DFT results

Within transition-state theory on rev-vdW-DF2//r2SCAN+rVV10, the reaction MoO2Cl2 → MoOCl2* + O* at a full inhibitor layer of 3-hexyne (bound by hexyne → C6H9* + ½ H2; 3.2 per nm²) on bare Ru(0001) surface (1.57 nm² cell, gas at 10 Pa) (remark: not checked against measurements; from a constrained structure, not a true saddle; the inhibitors move aside, over an unknown barrier; the top may be a constrained point on the way into the layer; with estimated vibrations) is found to have an activation energy of the reaction from the adsorbed state, from the local Arrhenius slope at 400 °C of 1.22 eV, a log10(k/s⁻¹) from the adsorbed state at 400 °C of 3.5, a log10 of the reverse rate constant in s⁻¹ at 400 °C of 4.7 and a log10 of the forward rate per site in s⁻¹ at 400 °C, ignoring the reverse reaction of -5.7.
The reaction N-H* + MoO2(acac)2 → N-MoO2(acac)* + Hacac (MoO2(acac)2 = bis(acetylacetonato)dioxomolybdenum) on amorphous Si3N4 surface with 4.3 NH2 nm⁻² and 4.3 NH nm⁻² (2.33 nm² cell, gas at 10 Pa) was studied in transition-state theory on optB88-vdW//r2SCAN+rVV10 (remark: r2SCAN+rVV10 missed its lab check on sticking probabilities; a lower path may exist; its edge-sharing tetrahedra may be unusually reactive; one patch of a glass that a learned potential made; the slab has a lower form), where its activation energy of the reaction from the adsorbed state, from the local Arrhenius slope at 250 °C equals 0.61 eV, its log10(k/s⁻¹) from the adsorbed state at 250 °C equals 6.7, its log10 of the reverse rate constant in s⁻¹ at 250 °C equals 9.9 and its log10 of the reactive uptake coefficient at 250 °C equals -0.8.
The reaction Mo(CO)6 → Mo(CO)5* + CO at a full inhibitor layer of 1,2,4-triazole (bound by triazole + OH* → C2H2N3* + H2O; 2.7 per nm²) on non-crystalline Al2O3 with 7.2 surface OH groups per square nanometer (1.11 nm² cell, gas at 10 Pa) was studied in transition-state theory on ωB97M-V//r2SCAN+rVV10 (remark: not checked against measurements; one patch of a glass that a learned potential made; the slab has a lower form; with estimated vibrations), where its activation energy of the reaction from the adsorbed state, from the local Arrhenius slope at 250 °C equals 1.58 eV, its log10(k/s⁻¹) from the adsorbed state at 250 °C equals -3.3, its log10 of the reverse rate constant in s⁻¹ at 250 °C equals 6.7 and its log10 of the reactive uptake coefficient at 250 °C equals -12.4.
The reaction N-H* + SiMe3(NMe2) → N-SiMe3* + HNMe2 (SiMe3(NMe2) = (dimethylamino)trimethylsilane) on α-cristobalite SiO2(101) with a surface NH2 density of 4.9 nm⁻² (1.63 nm² cell, gas at 10 Pa) was studied in transition-state theory on ωB97M-V//r2SCAN+rVV10 (remark: r2SCAN+rVV10 missed its lab check on sticking probabilities; the slab has a lower form; the surface is metastable, as it has a lower form), where its activation energy of the reaction from the adsorbed state, from the local Arrhenius slope at 250 °C equals 1.35 eV, its log10(k/s⁻¹) from the adsorbed state at 250 °C equals -2.6, its log10 of the reverse rate constant in s⁻¹ at 250 °C equals -4.5 and its log10 of the reactive uptake coefficient at 250 °C equals -14.2.
Within transition-state theory on ωB97M-V//r2SCAN+rVV10, the reaction O-H* + ZrCl4 → O-ZrCl3* + HCl on non-crystalline HfO2 with 6.7 surface OH groups per square nanometer (1.19 nm² cell, gas at 10 Pa) (remark: r2SCAN+rVV10 missed its lab check on sticking probabilities; includes a surface proton's move; one patch of a glass that a learned potential made; with estimated vibrations) is found to have an activation energy of the reaction from the adsorbed state, from the local Arrhenius slope at 250 °C of 1.07 eV, a log10(k/s⁻¹) from the adsorbed state at 250 °C of 2.6 and a log10 of the reverse rate constant in s⁻¹ at 250 °C of 10.3.
The reaction SiH2(NEt2)2 → SiH(NEt2)2* + H* (SiH2(NEt2)2 = bis(diethylamino)silane) on bare W(110) (1.13 nm² cell, gas at 10 Pa) was studied in transition-state theory on optB88-vdW//r2SCAN+rVV10 (remark: r2SCAN+rVV10 missed its lab check on sticking probabilities; crowded by its periodic images), where its activation energy of the reaction from the adsorbed state, from the local Arrhenius slope at 250 °C equals 0.08 eV and its log10(k/s⁻¹) from the adsorbed state at 250 °C equals 12.6.
The reaction C2H3O2* + H2O → AcOH + OH* at a full inhibitor layer of acetic acid (bound by AcOH + OH* → C2H3O2* + H2O; 4.5 per nm²) on hydroxylated monoclinic ZrO2(-111) with 4.5 bridging OH nm⁻² (1.33 nm² cell, gas at 10 Pa) was studied in transition-state theory on HSE06-D3(BJ)//r2SCAN+rVV10 (remark: r2SCAN+rVV10 missed its lab check on layers' densities and losses; a higher saddle may lie on the way; the saddle may be that of another motion), where its activation energy of the reaction from the adsorbed state, from the local Arrhenius slope at 250 °C equals 1.38 eV, its log10(k/s⁻¹) from the adsorbed state at 250 °C equals -0.6, its log10 of the reverse rate constant in s⁻¹ at 250 °C equals 11.4 and its log10 of the reactive uptake coefficient at 250 °C equals -8.3.
The reaction Ru(chd)(CO)3 → Ru(chd)(CO)2* + CO* (Ru(chd)(CO)3 = tricarbonyl(1,3-cyclohexadiene)ruthenium) on bare Mo(110) surface (1.12 nm² cell, gas at 10 Pa) was studied in transition-state theory on r2SCAN+rVV10 (remark: this method missed its lab check on sticking probabilities), where its activation energy of the reaction from the adsorbed state, from the local Arrhenius slope at 250 °C equals 0.36 eV, its log10 of the attempt frequency for reaction from the adsorbed state in s⁻¹ at 250 °C equals 13.1, its log10(k/s⁻¹) from the adsorbed state at 250 °C equals 9.7, its log10 of the reverse rate constant in s⁻¹ at 250 °C equals 7.1 and its log10 of the forward rate per site in s⁻¹ at 250 °C, ignoring the reverse reaction equals 4.2.
Within transition-state theory on r2SCAN+rVV10, the reaction MeSH → SMe* + H* (by S-H scission; MeSH = methanethiol) on bare Cu(111) surface (0.88 nm² cell, gas at 10 Pa) (remark: this method missed its lab check on sticking probabilities) is found to have an activation energy of the reaction from the adsorbed state, from the local Arrhenius slope at 250 °C of 0.29 eV, a log10 of the attempt frequency for reaction from the adsorbed state in s⁻¹ at 250 °C of 13.0, a log10(k/s⁻¹) from the adsorbed state at 250 °C of 10.3, a log10 of the reverse rate constant in s⁻¹ at 250 °C of 2.9 and a log10 of the reactive uptake coefficient at 250 °C of 0.0.
The reaction HfCl4 → HfCl3* + Cl* on Co(0001) precovered with one monolayer of H in threefold fcc hollows (0.84 nm² cell, gas at 10 Pa) was studied in transition-state theory on optB88-vdW//r2SCAN+rVV10 (remark: r2SCAN+rVV10 missed its lab check on sticking probabilities; a higher saddle may lie on the way; another reaction may be faster), where its activation energy of the reaction from the adsorbed state, from the local Arrhenius slope at 250 °C equals 0.99 eV, its log10(k/s⁻¹) from the adsorbed state at 250 °C equals 1.9, its log10 of the reverse rate constant in s⁻¹ at 250 °C equals 11.9 and its log10 of the forward rate per site in s⁻¹ at 250 °C, ignoring the reverse reaction equals -5.8.
Within transition-state theory on rev-vdW-DF2//r2SCAN+rVV10, the reaction Ru(EtCp)(dmpd) → Ru(dmpd)* + EtCp* (Ru(EtCp)(dmpd) = (2,4-dimethylpentadienyl)(ethylcyclopentadienyl)ruthenium) at a full inhibitor layer of ethanol (bound by EtOH → C2H5O* + ½ H2; 6.7 per nm²), less one molecule per cell, on bare (100) face of TiN (1.78 nm² cell, gas at 10 Pa) (remark: not checked against measurements; a surface atom is drawn up, over an unknown barrier; from a constrained structure, not a true saddle; its electronic state is in doubt; with estimated vibrations) is found to have an activation energy of the reaction from the adsorbed state, from the local Arrhenius slope at 250 °C of 4.54 eV, a log10(k/s⁻¹) from the adsorbed state at 250 °C of -29.9 and a log10 of the reactive uptake coefficient at 250 °C of -44.0.